DFT (r2SCAN) run on CoNi3Zn (P2_1/m) finished: energy of formation = 0.0 eV/atom